ScVSi4, (110) film, thickness ≈ 8 Å, indices referred to the ordered cell, La substituted for the outermost Sc by LDA -> computed bandgap energy 0.00 eV
silver bifluoride (AgHF2) (R-3m), (11-20)-oriented surface, d_slab = 9.3 Å by PBEsol -> computed bandgap energy 1.73 eV